{"compound": "PtCuAl3", "space_group": "P3m1", "method": "PET-OMat-S (machine-learned potential)", "bulk modulus [GPa]": 122}